Calculated properties

1. SiO2 on Si(001), added P atom (bonded to 3 O at 1.61 to 1.65 Å; 3.1 Å into the amorphous SiO2 from the interface) at a Si dangling bond (backed by three O) with P in place of the Si (charge 0; 3.1 Å into the amorphous SiO2 from the interface) in a stack: HSE06 hybrid DFT (remark: one small model of the interface) q_P (IAO, ground state) 1.32 e
2. HfO₂ on indium-terminated (001) InP, P atom (bonded to 4 In at 2.55 to 2.56 Å; 7.9 Å into the InP from the interface) in a stack: HSE06 hybrid DFT (remark: one small model of the interface) q_P (IAO, ground state) -0.32 e